Calculated properties

| crystal | space group | system | functional | quadrupole coupling eQVzz/h of ⁶⁹Ga [MHz] | net spin on the atom (in its Voronoi cell) [electrons] |
|---|---|---|---|---|---|
| hexagonal gallium mononitride | - | phosphorus–manganese complex (P_N–Mn_Ga), charge +1, spin 3/2, about Cs symmetry, nucleus: Ga with 4 N at 1.93 to 1.98 Å, 3.28 Å from the atom with the most spin, mean of 2 alike | r2SCAN on HSE06 geometries | 9.90 | 0.012 |
| monoclinic gallia | - | lithium–nitrogen complex (Liᵢ–N_O), charge +1, spin 1/2, on the O site with 3 Ga at a mean 1.87 Å, about C1 symmetry, nucleus: Ga with 3 O at 1.83 to 1.86 Å and 1 N at 1.89 Å, 1.89 Å from the atom with the most spin | r2SCAN on HSE06 geometries | 17.9 | -0.003 |
| indium gallium zinc oxide | P2/m, monoclinic | substitutional Tc on the Ga site, Ga and Zn ordered in rows, charge +1, spin 3/2, about Cs symmetry, nucleus: Ga with 4 O at 1.88 to 1.91 Å, 3.2 Å from the atom with the most spin | r2SCAN on HSE06 geometries | -9.85 | 0.011 |